Simulation summary

## HgMn$_3$Te$_4$ [P1], uniaxially strained by +3% along [010]
DFT-r2SCAN results
highest Γ-point phonon frequency of the simulation cell: 186.5 cm-1
highest spin moment of any atom: 4.513 Bohr magnetons
elastic strain energy: 4.556 meV atom⁻¹
uniaxial stress (tension positive): 1.531 GPa

## Rh$_2$RuTi [P4/mmm]
DFT-r2SCAN results
basal-plane resistivity scaling figure of merit (ρ$_{0λ}$): 6.143 10⁻¹⁶ Ω m²
ρ$_{0λ}$ along c: 5.459 10⁻¹⁶ Ω m²